At the r²SCAN level, a Zn atom (bonded to 4 O; 3.28 Å from the defect) at an O vacancy (charge 0; the missing O was bonded to 1 In and 2 Ga; nearest metals Ga at 1.7 Å, In at 2.0 Å, Ga at 2.1 Å, Ga at 3.0 Å and Zn at 3.3 Å) in amorphous InGaZnO4 quenched at 270 K/ps (remark: not checked against measurements; a learned potential made the glass; with the core hole its sign may differ) shows an initial-state Zn 1s core-level binding energy shift relative to the Zn average in the defect-free film of 0.10 eV and a ΔEB(Zn 1s, initial state) with respect to the same site in the defect-free cell of -0.14 eV.